Simulation summary

At the rev-vdW-DF2 level, LiB$_2$N$_2$I [Imm2, #44] shows a calculated band gap of 3.54 eV.

According to DFT (PBEsol), sodium nitrate (NaNO$_3$) [Cc, #9] has an electronic permittivity of 2.17, a lowest optical vibration at Γ of 60 cm⁻¹, a highest vibration at Γ, with the longitudinal shift of 1466 cm⁻¹ and a mean frequency of the polar vibrations of 101 cm⁻¹.

According to HSE06 hybrid DFT, CdGaSbS [R3m, #160] has a calculated band gap of 0.91 eV.

At the r2SCAN meta-GGA level, MgHfH$_4$ [P4/mmm, #123] shows a density of 6.69 g/cm³, a cohesive energy of 3.27 eV/atom and a states at Fermi level of 0.163 per eV per atom.

At the DFT (PBEsol) level, KNb3S6 [P21/m] shows an energy of formation of -1.27 eV/atom.

According to PBEsol, Reuss's bound at 300 K, Mo3ZnGa2B3 [Cmcm] has a Reuss bulk modulus at 300 K by PBEsol of 206.4 GPa.

According to PBEsol, at 300 K with vibrations, Tc$_3$As$_7$ [Im$\bar{3}$m, #229] has a volume at 300 K with vibrations by PBEsol of 16.63 Å³ per atom.

According to r²SCAN+rVV10, HgPdCl6 [P-31c] has a calculated band gap of 1.01 eV.

According to r²SCAN+rVV10, Cs$_2$Ni$_3$Se$_4$ [Fmmm, #69] has a volume of 26.0 Å³/atom.

In the lab, SbSBr (Pnma) shows an optical gap of 2.2 eV (approximate, light absorption). At the DD-r²SCANH with spin-orbit coupling level, antimony sulfobromide (SbSBr) [Pnma, #62] shows a calculated band gap of 2.55 eV.

According to PET-OMAD, quasi-harmonic to first order (on a structure that the potential relaxed and DFT didn't), NaLiBi2 [P4/mmm] has a mean linear thermal expansion at 300 K by a learned potential of 24.2 10⁻⁶/K, a mean Grüneisen parameter at 300 K by a learned potential of 1.47, a thermal expansion along a at 300 K by a learned potential of 17.4 10⁻⁶/K, a thermal expansion along b at 300 K by a learned potential of 17.4 10⁻⁶/K and a thermal expansion along c at 300 K by a learned potential of 37.9 10⁻⁶/K.

According to r²SCAN with independent particles and HSE06's gap, at long wavelengths, B$_4$P$_4$N$_4$Se$_3$ [C2/m, #12] has a long-wave birefringence by independent particles of 0.091 and a long-wave refractive index by independent particles of 2.10.

According to r²SCAN+rVV10, Nb$_2$O$_3$Br$_4$ [C2, #5] has a mean electron mass of 8.66 m_e.

At the anisotropic Eliashberg theory in r²SCAN level, CaPdH [P4/mmm, #123] shows a superconducting temperature by anisotropic Eliashberg theory in r2SCAN of 0.8 K.

According to at 0 K, r²SCAN, Cs$_4$Na$_3$NbAs$_4$ [P$\bar{4}$2m, #111] has a largest clamped Pockels coefficient r of 0.41 pm/V, a largest clamped n³r of 5.5 pm/V and a largest clamped n³r over the permittivity along the field of 0.47 pm/V.

According to the learned potential PET-MAD, at its own relaxed structure and not DFT's, TiPtB [Cmcm, #63] has a volume in a learned potential, at its own relaxed structure of 12.09 Å³ per atom, a formation energy in a learned potential, at its own relaxed structures of -0.953 eV per atom and an energy above rivals in a learned potential, at its own relaxed structures of 100 meV per atom.

According to r²SCAN+rVV10, Cs$_2$ZnSiTe$_4$ [C2, #5] has a volume of 38.8 Å³/atom.

According to r²SCAN+rVV10, GeS2 [Pmc21] has a net moment of 0.00 μB/atom.

At the r²SCAN+rVV10 level, BaMgTe$_2$ [I4/mcm, #140] shows a volume of 33.0 Å³/atom.

At the DFT (PBEsol) level, trigonal iridium ditelluride shows an energy of formation of -0.26 eV/atom.

According to r2SCAN meta-GGA, Li$_2$ZrTl [Fm$\bar{3}$m, #225] has a net moment of 0.00 μB/atom.

According to r²SCAN+rVV10, KHTeO$_3$ [P2$_1$, #4] has a density of 3.71 g/cm³, an energy above competing phases of 50 meV/atom and a cohesive energy of 3.75 eV/atom.

According to r²SCAN, from the optical spectrum, BaMg$_2$Pb$_2$ [P4/nmm, #129] has a plasma energy of the free electrons of 4.27 eV.

At the the Bethe-Salpeter equation (on r²SCAN's bands, from G0W0's gap) level, K$_2$CdGe$_2$F$_{12}$ [R3m, #160] (gap: G0W0) shows a calculated photon energy of the first bright exciton (counted from G0W0's gap) of 8.31 eV.

According to DFT (PBEsol), YCu$_2$Be$_2$Al [Cmmm, #65] has a net moment of 0.00 μB/atom.

According to r2SCAN meta-GGA, Ba$_2$HfSnO$_6$ [P4/mmm, #123] has a mean electron mass of 0.39 m_e.

At the r²SCAN+rVV10 level, TlCa$_2$SbTe$_4$ [Cmmm, #65] shows a static permittivity of 89.3.

At the r2SCAN meta-GGA level, Cs2WO4 [Pnma] shows a density of 5.19 g/cm³, an energy above competing phases of -139 meV/atom and a cohesive energy of 5.33 eV/atom.

At the r²SCAN+rVV10 level, LiCu$_2$NbS$_4$ [P$\bar{4}$2m, #111] (remark: without LO-TO splitting) shows a top optical phonon of 446 cm-1.

At the r²SCAN+rVV10 level, Hg4Nb3S6 [P-62m] shows an energy of formation of -0.89 eV/atom.

At the r2SCAN meta-GGA level, gallium antimonate (GaSbO$_4$) [Cmmm, #65] shows an energy of formation of -1.79 eV/atom.

According to r2SCAN meta-GGA, Cs$_3$AgO [P6$_3$/mmc, #194] has a calculated band gap of 1.73 eV.